First-principles data

Formula, Space group, System, Functional, Remark, Result
single Cl adatom on the Ru(101̄0) surface, -, -, r²SCAN+rVV10, this method missed its lab check on barriers; the slab's magnetism may be an artefact, "ΔE_hop, easy direction 0.394 eV"
monoclinic HfO₂, "P2₁/c, no. 14", "Cuᵢ-Sc_Hf, net spin moment: 1 μB for charge +1, 0 μB for charge 0", HISS, "the host also self-traps holes; such barriers missed their lab check, and real ones can be far lower", "Eb (Marcus), hole capture, q = 0 0.46 eV"
alpha-quartz O₂Si, -, "Liᵢ-Mg_Si, charge 0, spin 1/2, about C1 symmetry, nucleus: O with 1 Si at 1.67 Å and 1 Mg at 1.99 Å, with the most spin", DD-PBE0 on HSE06 geometries, -, ¹⁷O hyperfine coupling (Axx + Ayy + Azz)/3 -54.8 MHz; electron–nuclear dipolar coupling constant T for ¹⁷O (A∥ = A_iso + 2T) -137 MHz; ¹⁷O quadrupole coupling constant -15.9 MHz; N↑ − N↓ in the atom's Voronoi cell 0.933 electrons
Rh, "Fm3̄m, no. 225", "C-N interstitial pair, 108-site supercell, C–N distance 4.67 Å, no shared host neighbors, C coordinated by 6 Rh and N by 6 Rh", PBEsol on rescaled r²SCAN geometries, not checked against measurements, pair binding energy (positive when binding is favorable) -0.027 eV
3C-CSi, "F4̄3m, no. 216", "point defect Cl_C, net spin moment: 0 μB for charge +3, 1 μB for charge +2", HSE06, "from an extrapolated curve; such barriers missed their lab check, and real ones can be far lower", "electron capture barrier Eb (classical, CCD, initial charge state q = +3) 0.92 eV"
C on O's site with added F near the interface of amorphous SiO2 on amorphous InGaZnO4 (model 2), -, 6.6 Å into the amorphous InGaZnO4 from interface 1, HSE06, one site in one model; shallow levels aren't counted; includes a wider rearrangement of the stack, "stable charge state at the a-InGaZnO₄ VBM 5 e; q(EF = E_CBM), a-InGaZnO₄ 3 e"
V_O in amorphous In-Mg-Zn-O (In:Mg:Zn = 3:1:2 at. ratio), -, -, HSE06, "a learned potential made the glass; not checked against measurements; the RPA puts such levels lower in energy; leaves out sites that trap nothing; some of its traps are shallow in r2SCAN, and may ionise in a larger cell", "std. dev. of the charge-state transition level ε(+2/0) over sites 0.28 eV; site-to-site standard deviation of the +2/0 thermodynamic transition level, allowing any energy-lowering hop in each charge state 0.14 eV; standard deviation among sites of the +2/0 charge transition level, both charge states confined to one site 0.23 eV"
one adsorbed Bi atom on the bare (101̄0) surface of AlN, -, -, HSE06+D3(BJ)//r²SCAN+rVV10, the same calculation in r2SCAN+rVV10 missed its lab check on metal adatoms, adatom binding energy relative to the free atom (negative = bound) -2.312 eV
gas-phase reaction W(CO)5(CNMe) → W(CO)4(CNMe) + CO, -, CNMe: methyl isocyanide, ωB97M-V//PBE0-D3(BJ), this method missed its lab check, ΔG_rxn at 700 K and 1 bar 63 kJ mol⁻¹
amorphous In-Zn oxide (In:Zn = 1:3), -, "O atom (bonded to 1 In and 3 Zn; 2.95 Å from the defect) at two interstitial H from a split H2 (charge 0; as one H on metal and a hydroxyl; the metals nearest to either H are Zn at 1.6 Å, Zn at 1.7 Å, Zn at 2.5 Å, Zn at 2.5 Å and In at 2.7 Å)", r2SCAN, not checked against measurements; a learned potential made the glass; includes a lasting rearrangement of the glass; with the core hole its sign may differ, "O 1s binding energy shift in the initial-state approximation, relative to the O mean in the pristine film -0.48 eV; O 1s binding energy shift in the initial-state approximation, relative to the same atom without the defect -0.14 eV"
anatase TiO2, I41/amd, "Bi on Ti's site, net spin 1 μB at charge 0 and 0 μB at charge -1", HSE06, "one charge is never the lowest (negative U); the host also self-traps holes; such barriers missed their lab check, and real ones can be far lower", "classical thermal barrier for hole capture from the 1D configuration-coordinate model, starting charge state -1 0.70 eV; Eb (Marcus), hole capture, q = -1 0.55 eV"
substitutional fluorine impurity (F_O) in amorphous InGaZnO₄ prepared by melt quenching at 3 K/ps, -, "O site coordinated by two Zn (2.02, 2.10 Å) and two In (2.07, 2.12 Å) in the pristine host", HSE06, "a learned potential made the glass; not checked against measurements; one site in one model; one of its charges may have a lower form; the ion has left its site, so it's more like an interstitial near a neutral vacancy; includes a lasting rearrangement of the glass", E_CBM - E(+/-) -0.80 eV
Ir(100) bearing an acac adlayer, -, "1.19 nm² cell, acac: acetylacetonate", RPBE//rev-vdW-DF2, not checked against measurements, "Ē_f per adsorbate (θ = 0.8 nm⁻², zero of energy: CH₄(g), H₂O(g), H₂(g)) 6.08 eV; Ē_f per adsorbate (θ = 1.7 nm⁻², zero of energy: CH₄(g), H₂O(g), H₂(g)) 6.04 eV; Ē_f per adsorbate (θ = 2.5 nm⁻², zero of energy: CH₄(g), H₂O(g), H₂(g)) 6.59 eV; Ē_f per adsorbate (θ = 3.4 nm⁻², zero of energy: CH₄(g), H₂O(g), H₂(g)) 6.97 eV; Ē_f per adsorbate (θ = 5.0 nm⁻², zero of energy: CH₄(g), H₂O(g), H₂(g)) 7.69 eV"
bixbyite In₂O₃, -, "Zn_In-Al_In, q = 0, S = 1/2, 6-fold and 6-fold coordinated In sites with mean O–In distances of 2.18 and 2.19 Å, approximate C1 symmetry", HSE06, "a lower, rearranged state exists", N↑ − N↓ summed over all Al atoms -0.01 electrons; N↑ − N↓ summed over all In atoms -0.02 electrons; N↑ − N↓ summed over all O atoms 1.03 electrons; N↑ − N↓ summed over all Zn atoms 0.00 electrons
bare zinc-blende ZnS(110), -, "etch step *SH + *SH → *S + H2S(g) (H2S forming from SH and a neighbouring SH; once the site has reacted with 2 HBr), surface area of 1.22 nm² per cell", RPBE//r²SCAN+rVV10, not checked against measurements; the initial surface may have a lower form, reaction barrier 0.97 eV; energy barrier of the back reaction from the adsorbed products 0.93 eV
"bare CoSi2(111), ending in a Si-Co-Si trilayer", -, "Br atom (in Br3Ti; bonded to Ti, and to Si of the surface; one of 2 alike) of reacted TiBr4 (split into Br3Ti (on Co and Si) and Br (on Co and Si)), coverage 0.91 per nm²", r²SCAN on r²SCAN+rVV10 geometries, other products may be lower, "ground-state QTAIM charge of Br -0.58 e; net Bader charge of the core-ionized bromine atom, core-hole charge included -0.03 e; increase in the adsorbate's Bader electron population with the core hole (an overestimate of the charge transfer) 0.61"
Si–Ge bond cleavage in Si(GeH₃)(OH)₂-GeH₃ (a cluster model of SiGe) by OH⁻ in aqueous solution, -, "with 6 extra explicit water molecules and 1 M etchant, via an associative route", ωB97M-V/SMD//B3LYP-D4, this method missed its lab check; ωB97M-V's barriers for Ge and SiGe are far above those from measured etch rates, "Δ‡G at 25 °C (greatest increase from the reactants or any preceding local minimum) 57.6 kJ mol⁻¹; log10(k_Eyring/s⁻¹) per bond at 25 °C with 1 mol/L etchant 2.7; log_10 of the second-order transition-state theory rate constant per bond in M⁻¹ s⁻¹ (25 °C, dilute limit) 7.0"
BN, F-43m, "vacancy of B next to interstitial H, charge -2, C3v symmetry, atom: the defect's H, with 1 N as neighbours", r2SCAN, -, "ωE (stiffest axis, all other atoms clamped) 2778 cm-1; second-highest vibrational wavenumber from the single-atom partial Hessian (all other atoms frozen) 1174 cm-1; lowest principal Einstein frequency of the atom with the rest of the lattice held fixed 1152 cm-1"
cubic O₃Y₂, "Ia3̄, no. 206", "N_O-Hf_Y, charge state 0, at the Y site coordinated by 6 O at 2.25–2.33 Å", r2SCAN, -, net Bader charge of one oxygen atom located 3.1 Å from the centre of the defect -1.45 e; net Bader charge of one oxygen atom located 3.4 Å from the centre of the defect -1.46 e; net Bader charge of one yttrium atom located 3.6 Å from the centre of the defect 2.20 e; net Bader charge of one oxygen atom located 3.6 Å from the centre of the defect -1.46 e; net Bader charge of one oxygen atom located 3.7 Å from the centre of the defect -1.47 e; net Bader charge of one yttrium atom located 3.8 Å from the centre of the defect 2.20 e
an extra Y atom in hydrogenated amorphous silicon carbonitride (SiCN:H) with 21% H, -, "charge +2, Fermi level at mid-gap, mean over cells' lowest sites", r2SCAN, not checked against measurements; the glass is a bond-switching model; the guest binds to a flaw of the glass in some cells; the glass settled further in some cells; charge or spin leaves the guest in some cells, solution energy relative to bulk Y -1.40 eV; dissolution energy with respect to a free Y atom -5.51 eV
O on C's site with added H near the interface of nitrided SiO2 on the polar faces of 4H-SiC, -, "0.9 Å into the 4H-SiC from interface 1, the Si face, (0001), of 4H-SiC against nitrided SiO2", HSE06, one site in one model, "spin-only total magnetic moment of the supercell, charge state +3 0.00 Bohr magnetons"
amorphous Ga-Zn oxide (Ga:Zn = 2:1), -, "Ga atom (bonded to 4 O; 3.37 Å from the defect) at an O vacancy holding one H (charge +1; as H on metal; the missing O was bonded to 2 Ga and 1 Zn; nearest metals Zn at 1.9 Å, Ga at 2.0 Å, Ga at 2.5 Å, Ga at 3.1 Å and Ga at 3.2 Å)", LAK on r²SCAN geometries, such values missed their lab check; a learned potential made the glass, C_Q(⁷¹Ga) -9.3 MHz
a-GaZnO (Ga:Zn = 1:5), -, "O atom (neighbours Ga at 1.80 Å (which has 3 O), Ga at 1.86 Å (4 O), Zn at 1.99 Å (4 O); 2.76 Å from the defect) at an O vacancy (charge +2; the missing O was bonded to 2 Ga and 1 Zn; nearest metals Ga at 2.1 Å, Zn at 2.6 Å, Zn at 3.0 Å, Ga at 3.3 Å and Zn at 3.4 Å)", r2SCAN, such values missed their lab check; a learned potential made the glass, ¹⁷O quadrupolar coupling constant C_Q 5.29 MHz; quadrupole asymmetry parameter η 0.52
HfC, Fm-3m, "In migration by the vacancy mechanism, on Hf's site, paired with a vacancy of Hf", r2SCAN, this method missed its lab check; a lower resting form isn't counted; a lower path may be missing, extrinsic diffusion activation energy (fixed vacancy concentration) 3.60 eV